Task: estimate the r2SCAN, with faces that a learned potential relaxed and DFT didn't result for Mn2Fe3Ga3 [Pmmm, #47].
Answer: nanoparticle formation energy ΔEf at a size of 5 nm, using slab models relaxed only with a machine-learned interatomic potential 0.051 eV per atom

Q: What does hybrid DFT (HSE06) give for rock-salt MgS [Fm-3m]?
A: The calculated energy band gap is 3.83 eV.

Q: What does DFT (r2SCAN) give for the (111) surface of Al2Ge2O7 [C2/c]?
A: The surface energy γ is 1.45 J/m2.

Task: estimate the HSEsol result for KAg2SbS4 [I-42m, #121].
Answer: calculated minimum direct band gap 2.34 eV, calculated band gap in the presence of spin-orbit coupling 1.50 eV, theoretical density 4.23 g/cc and energy relative to the most stable decomposition products -4 meV per atom

Q: What does r2SCAN+rVV10 give for a BaAu2Zn2(110) slab [I4/mmm, #139]?
A: The vacuum work function is 3.34 eV.

Q: What does hybrid DFT (HSE06) give for LuZnFeO4 [R3m]?
A: The maximum local moment m_max is 3.91 Bohr magnetons, the volume magnetization μ0M is 0.00 T and the energetic preference for ferromagnetism over the lowest-lying alternative ordering is -163 meV per magnetic atom.

Q: What does band alignment (HSE06, as a correction to r2SCAN+rVV10) give for a Tl2PbBe2F8(0001) slab [R-3m, #166] (remark: the crystal distorts in a learned potential)?
A: The lower of the HSE06 electron and hole injection barriers from GaAs is 1.60 eV, the hybrid-functional (HSE06) hole barrier ΔEv from GaAs for the most stable surface is 1.60 eV and the conduction-band discontinuity with respect to GaAs (HSE06 hybrid functional, lowest-energy surface) is 2.61 eV.

Task: estimate the r2SCAN+U result for Ba3VO5 [I4/mcm].
Answer: bulk modulus 77 GPa